First-principles data

According to HSE06 on r²SCAN geometries, an O atom (bonded to 1 In, 1 Ga and 1 Zn; 3.24 Å from the defect) at an O vacancy (charge 0; the missing O was bonded to 2 Ga and 1 Zn; nearest metals In at 2.1 Å, Zn at 2.1 Å, Ga at 2.2 Å, Ga at 2.9 Å and In at 3.2 Å) in amorphous InGaZnO4 (remark: such values missed their lab check; a learned potential made the glass; the sign means little, as η is near 1) has a ¹⁷O quadrupolar coupling constant C_Q of 5.61 MHz.